At the r²SCAN ΔSCF level, the complex formed by a chlorine-on-oxygen substitution and a niobium-on-zirconium substitution in m-zirconia (charge -2, on the O site with 3 Zr at 2.05 to 2.16 Å, atom: Nb with 5 O at 2.03 to 2.25 Å, 1 Cl at 2.46 Å and 1 Zr at 2.74 Å, part of the defect) (remark: such values missed their lab check, which had only other elements) shows a Nb 3d binding energy minus that of niobium substituting for zirconium in charge state +1 of -4.86 eV, a Nb 3d initial-state CLS vs. Nb_Zr (q = +1) of -4.08 eV and a final-state contribution to the Nb 3d core-level shift relative to Nb on the Zr site in charge state +1 of -0.78 eV.